crystal  space group  functional  formation energy from the elements [eV atom⁻¹]
monoclinic Mg2Y2MnS6  C2/m  r2SCAN  -1.9